Calculated properties

- HfTi3C2N2 in Pmmm: DFT-PBEsol near-Fermi-level density of states (DOS, window half-width ≈ 0.2 eV) 0.284 states/eV per atom
- SrInSn4 in Immm, no. 71: WC near-Fermi-level density of states (DOS, window half-width ≈ 0.2 eV) 0.413 states/eV per atom
- Zr2Ta3NbN2 in P4mm, no. 99, under biaxial strain of -0.8% in the (001) plane: PBEsol+SOC near-Fermi-level density of states (DOS, window half-width ≈ 0.2 eV) 0.644 states/eV per atom
- InPtAu6 in I4/mmm, no. 139: MS0 near-Fermi-level density of states (DOS, window half-width ≈ 0.2 eV) 0.300 states/eV per atom